Calculated properties

When tetragonal FeCo5Ga4 in P4/mmm, tetragonal is calculated with mTASK, the electronic DOS in a window of about ±0.2 eV centered on the Fermi energy is 0.338 states/eV per atom, the spin polarization around the Fermi energy is 35.09 % and the max. atomic spin moment ms is 3.091 Bohr magnetons.

When tetragonal NbO2 in I4_1/amd, tetragonal is calculated with AM05, the electronic DOS in a window of about ±0.2 eV centered on the Fermi energy is 0.253 states/eV per atom.

We ran rMS-RPBEl on IrCuAl2 in Cmme (-0.8% uniaxial strain along [010]) and found that its electronic DOS in a window of about ±0.2 eV centered on the Fermi energy is 0.082 states/eV per atom.

We ran MN12-SX on Ir (+3% (110) biaxial strain) and found that its electronic DOS in a window of about ±0.2 eV centered on the Fermi energy is 0.661 states/eV per atom and its mean Fermi speed is 10.10 10⁵ m/s.

When NbGe2 in I4/mmm is calculated with DFT-LDA, the electronic DOS in a window of about ±0.2 eV centered on the Fermi energy is 0.320 states/eV per atom and the mean Fermi speed is 6.753 10⁵ m/s.

When orthorhombic Hf2Ir3Ni3 in Pmmm, orthorhombic (under biaxial strain of +1.5% in the (010) plane, other dimensions fixed) is calculated with DFT-LDA, the electronic DOS in a window of about ±0.2 eV centered on the Fermi energy is 0.915 states/eV per atom.

When hexagonal HfFeSb in P6_3mc, hexagonal is calculated with DFT (r2SCAN), the electronic DOS in a window of about ±0.2 eV centered on the Fermi energy is 0.398 states/eV per atom, the spin polarization around the Fermi energy is -21.64 % and the max. atomic spin moment ms is 1.960 Bohr magnetons.

We ran WC on Pt2In in Fm-3m (at 15 GPa) and found that its electronic DOS in a window of about ±0.2 eV centered on the Fermi energy is 0.295 states/eV per atom and its mean Fermi speed is 9.457 10⁵ m/s.

When rhombohedral Pt in R-3m, rhombohedral (under biaxial strain of +2% in the (0001) plane, other dimensions fixed) is calculated with DFT (r2SCAN), the electronic DOS in a window of about ±0.2 eV centered on the Fermi energy is 1.893 states/eV per atom, the mean Fermi speed is 3.366 10⁵ m/s, the strain energy Es is 23.09 meV per atom and the mean in-plane normal stress in the tension-positive convention is 10.88 GPa.

When orthorhombic TiTaRe3 in Fmm2, orthorhombic (at 20 gigapascals) is calculated with DFT (r2SCAN), the electronic DOS in a window of about ±0.2 eV centered on the Fermi energy is 0.539 states/eV per atom.

When Ru3NiGa2 in P-3m1 is calculated with DFT (r2SCAN), the electronic DOS in a window of about ±0.2 eV centered on the Fermi energy is 0.860 states/eV per atom.

When Co3Ni2 in P4/mmm (+2.25% biaxial strain in the (110) plane) is calculated with DFT (PBEsol), the electronic DOS in a window of about ±0.2 eV centered on the Fermi energy is 1.109 states/eV per atom, the spin polarization around the Fermi energy is -72.26 %, the max. atomic spin moment ms is 1.737 Bohr magnetons, the strain energy Es is 8.526 meV per atom and the mean in-plane normal stress in the tension-positive convention is 5.551 GPa.

We ran DFT (PBEsol) on rhombohedral AgSn in R-3m, rhombohedral and found that its electronic DOS in a window of about ±0.2 eV centered on the Fermi energy is 0.326 states/eV per atom, its mean Fermi speed is 12.77 10⁵ m/s and its energy relative to the CsCl-type phase is -54.27 meV per atom.

We ran DFT (r2SCAN) on tetragonal La3ZrIr2Rh2 in P4mm, tetragonal (keeping the Y3ZrIr2Rh2 lattice) and found that its electronic DOS in a window of about ±0.2 eV centered on the Fermi energy is 0.519 states/eV per atom.

When HfTa4W5 in P4/mmm (+2.4% shear strain between [100] and [001]) is calculated with DFT (r2SCAN), the electronic DOS in a window of about ±0.2 eV centered on the Fermi energy is 0.883 states/eV per atom, the strain energy Es is 2.198 meV per atom and the shear stress τ is 1.686 GPa.

When tetragonal Ni3AlSn2 in P4/mmm, tetragonal (at 2.5 gigapascals) is calculated with r2SCAN-L, the electronic DOS in a window of about ±0.2 eV centered on the Fermi energy is 0.335 states/eV per atom.

When Mg2Au2Ga in Immm (+3% biaxial strain in the (010) plane) is calculated with LDA (VWN), the electronic DOS in a window of about ±0.2 eV centered on the Fermi energy is 0.321 states/eV per atom.

We ran DFT (PBEsol) on cubic NbCo4Al in F-43m, cubic and found that its electronic DOS in a window of about ±0.2 eV centered on the Fermi energy is 1.233 states/eV per atom, its isotropic shear modulus μ (Hill approximation) is 101.4 GPa, its modulus of elasticity (Hill average) is 266.8 GPa, its c11 is 349.9 GPa, its c12 is 187.2 GPa and its c44 is 117.5 GPa.

We ran DFT (PBEsol) on tetragonal MnMo7 in P4/mmm, tetragonal (+0.8% (100) biaxial strain) and found that its electronic DOS in a window of about ±0.2 eV centered on the Fermi energy is 0.854 states/eV per atom, its spin polarization around the Fermi energy is 32.98 %, its max. atomic spin moment ms is 1.859 Bohr magnetons, its strain energy Es is 2.126 meV per atom and its mean in-plane normal stress in the tension-positive convention is 3.169 GPa.

When LiOsI6 in R-3m (at 1 GPa) is calculated with DFT (r2SCAN), the electronic DOS in a window of about ±0.2 eV centered on the Fermi energy is 0.593 states/eV per atom, the spin polarization around the Fermi energy is -75.37 % and the max. atomic spin moment ms is 1.703 Bohr magnetons.

When monoclinic HfW2TaC4 in C2/m, monoclinic (keeping the TiW2TaC4 lattice) is calculated with SOGGA, the electronic DOS in a window of about ±0.2 eV centered on the Fermi energy is 0.253 states/eV per atom.

When Ca2LuRuO6 in P4/mmm is calculated with vdW-DF2, the electronic DOS in a window of about ±0.2 eV centered on the Fermi energy is 0.349 states/eV per atom and the max. atomic spin moment ms is 1.700 Bohr magnetons.

When In2LaPt in Cmcm is calculated with r2SCAN+SOC, the electronic DOS in a window of about ±0.2 eV centered on the Fermi energy is 0.603 states/eV per atom.

When tetragonal Mn4Ni5 in I4/mmm, tetragonal (+3% (001) biaxial strain) is calculated with hybrid DFT (HSE06) (remark: not the ground state), the electronic DOS in a window of about ±0.2 eV centered on the Fermi energy is 0.413 states/eV per atom, the spin polarization around the Fermi energy is -47.94 % and the max. atomic spin moment ms is 3.899 Bohr magnetons.

We ran TM on hexagonal Ta2MoCrN4 in P-6m2, hexagonal and found that its electronic DOS in a window of about ±0.2 eV centered on the Fermi energy is 0.456 states/eV per atom.

We ran PBEsol+SOC on tetragonal Sc3Ag2 in I4/mmm, tetragonal and found that its electronic DOS in a window of about ±0.2 eV centered on the Fermi energy is 1.269 states/eV per atom.

When orthorhombic Cr3Au5 in Cmmm, orthorhombic is calculated with vdW-DF2 (remark: not the ground state), the electronic DOS in a window of about ±0.2 eV centered on the Fermi energy is 0.834 states/eV per atom, the spin polarization around the Fermi energy is 35.10 % and the max. atomic spin moment ms is 3.588 Bohr magnetons.

When tetragonal BaPbTa2O6 in P4/mmm, tetragonal is calculated with vdW-DF3-opt1, the electronic DOS in a window of about ±0.2 eV centered on the Fermi energy is 0.348 states/eV per atom.

We ran DFT-LDA on trigonal Mn6CN2 in P-31m, trigonal (at 15 gigapascals) (remark: doubtful: it relaxed to a cell whose proportions differ from the given one's by over 8%) and found that its electronic DOS in a window of about ±0.2 eV centered on the Fermi energy is 1.038 states/eV per atom and its max. atomic spin moment ms is 0.000 Bohr magnetons.

We ran vdW-DF2 on monoclinic Sc2FeRu3C2P2 in Cm, monoclinic (-0.8% (100) biaxial strain) and found that its electronic DOS in a window of about ±0.2 eV centered on the Fermi energy is 0.419 states/eV per atom.

We ran vdW-DF on monoclinic MnZnCd2In3 in C2/m, monoclinic (remark: doubtful) and found that its electronic DOS in a window of about ±0.2 eV centered on the Fermi energy is 0.423 states/eV per atom.

We ran DFT (r2SCAN) on tetragonal InGaSb2 in P4/mmm, tetragonal (uniaxial [110] strain of +3%) and found that its electronic DOS in a window of about ±0.2 eV centered on the Fermi energy is 0.566 states/eV per atom and its mean Fermi speed is 8.578 10⁵ m/s.